crystal & symmetry & system & measured & method & remark & result \\
\hline
8H-zinc sulfide & P63mc & biaxially strained by -1.2% in the (11-20) plane & unstrained ZnS (phase not stated): hole mass 0.58 m_e (300 K, zincblende and wurtzite not distinguished) & r2SCAN & - & hole mass (harmonic mean over directions) 0.452 m_e; energy relative to the unstrained cell 2.655 meV/atom; mean in-plane stress, positive in tension -1.708 GPa \\
orthorhombic KCNS & - & - & - & SCAN & doubtful & hole mass (harmonic mean over directions) 1.423 m_e \\
rhombohedral Ba2ScBiO6 & R-3 & same cell size and shape as Pb2ScBiO6 & - & TPSS & doubtful & hole mass (harmonic mean over directions) 2.243 m_e \\
orthorhombic CsCa2BiO5 & Immm & - & - & TASK & doubtful & hole mass (harmonic mean over directions) 2.010 m_e \\
CaTl2MoWO8 & R3m & - & - & BLYP & - & hole mass (harmonic mean over directions) 1.341 m_e \\
Hf3ZrO8 & P-4m2 & - & - & r2SCAN & doubtful & hole mass (harmonic mean over directions) 1.251 m_e \\
monoclinic C6Cl4O6Ru2 & C2/m & under 2 GPa pressure & - & LDA & doubtful & hole mass (harmonic mean over directions) 3.897 m_e \\
triclinic GaB4As3PSb & P1 & biaxially strained by +1% in the (100) plane & - & PBEsol & - & hole mass (harmonic mean over directions) 0.229 m_e; energy relative to the unstrained cell 2.592 meV/atom; mean in-plane stress, positive in tension 2.684 GPa \\
Ba2Si3O8 & P21 & -0.75% biaxial strain in the (001) plane & - & r2SCAN+D3(BJ)-ATM & doubtful & hole mass (harmonic mean over directions) 5.280 m_e \\
orthorhombic CN & Pnnm & under 16 GPa pressure & - & PBEsol & - & hole mass (harmonic mean over directions) 0.696 m_e \\
keatite (SiO2) & P43212 & - & - & PBEsol & doubtful & hole mass (harmonic mean over directions) 3.190 m_e \\
monoclinic NaBiPb2O6 & C2/m & - & - & r2SCAN & - & hole mass (harmonic mean over directions) 2.134 m_e \\
Ga4TeSeS2 & - & isolated sheet, +0.75% uniaxial strain along the shortest lattice vector & - & PBEsol & - & hole mass (harmonic mean over directions) 0.220 m_e; energy relative to the unstrained cell 0.311 meV/atom; uniaxial stress, positive in tension 0.530 N/m \\
monoclinic LiSbO2 & P21/m & - & - & rev-vdW-DF2 & - & hole mass (harmonic mean over directions) 1.085 m_e; shear modulus (Hill average) 14.73 GPa; Young's modulus (Hill average) 36.72 GPa; Poisson's ratio (Hill average) 0.246; longitudinal speed of sound in a polycrystal 3.080 km/s \\
orthorhombic ordered Mo0.25W0.75S2 & Imm2 & ε_[100] = -1%, uniaxial & - & r2SCAN+D3(BJ) & - & hole mass (harmonic mean over directions) 0.684 m_e; energy relative to the unstrained cell 1.426 meV/atom; uniaxial stress, positive in tension -2.467 GPa \\
monoclinic K2YAsO4 & P2/m & - & - & SCAN+rVV10 & - & hole mass (harmonic mean over directions) 0.893 m_e \\